DD-PBE0 on HSE06 geometries run on gallium nitride, Ir interstitial (Irᵢ), charge state 0, total spin 1/2, point group approx. Cs finished: total spin population on the Ga atoms = 0.03 electrons, total spin population on the Ir atoms = 0.50 electrons, total spin population on the N atoms = 0.47 electrons